First-principles data

* TlFeCrF6 [Cc]: r²SCAN+U Fe spin moment magnitude (with SOC) 3.49 μ_B, Cr spin moment magnitude (with SOC) 2.41 μ_B, total spin magnetic moment with spin-orbit coupling 7.00 μB per formula unit
* Ba2CuPoO6 [Fm-3m]: r²SCAN Cu spin moment magnitude (with SOC) 0.75 μ_B, total spin magnetic moment with spin-orbit coupling 1.14 μB per formula unit
* Sr3MnSb2O9 [P-3m1]: r²SCAN+U Mn spin moment magnitude (with SOC) 4.10 μ_B
* Cs2PdPu3O12 [C2/m]: r²SCAN Pd spin moment magnitude (with SOC) 0.42 μ_B, total spin magnetic moment with spin-orbit coupling 3.80 μB per formula unit
* Ce2PH2I [P-3m1]: r²SCAN Ce spin moment magnitude (with SOC) 0.91 μ_B
* Tl2OsF6 [P-3m1]: r²SCAN Os spin moment magnitude (with SOC) 0.94 μ_B
* MoCrNiIr [Pmmm]: r²SCAN Mo spin moment magnitude (with SOC) 0.62 μ_B, Cr spin moment magnitude (with SOC) 1.92 μ_B, Ni spin moment magnitude (with SOC) 0.24 μ_B, total spin magnetic moment with spin-orbit coupling 0.96 μB per formula unit
* lithium osmate [R-3c]: r²SCAN Os spin moment magnitude (with SOC) 0.98 μ_B
* MnCmGe2O7 [Cmme]: r²SCAN+U Mn spin moment magnitude (with SOC) 3.34 μ_B, Cm-site μ_spin magnitude (incl. SO coupling) 6.30 μ_B
* Fr2LiPd3F12 [R-3m]: r²SCAN Pd spin moment magnitude (with SOC) 0.54 μ_B, total spin magnetic moment with spin-orbit coupling 1.00 μB per formula unit
* HfMnAu4 [P4/mmm]: r²SCAN Mn spin moment magnitude (with SOC) 4.25 μ_B, total spin magnetic moment with spin-orbit coupling 4.21 μB per formula unit
* Sc4CBiSb [Cmcm]: r²SCAN Sc spin moment magnitude (with SOC) 0.17 μ_B, total spin magnetic moment with spin-orbit coupling 1.36 μB per formula unit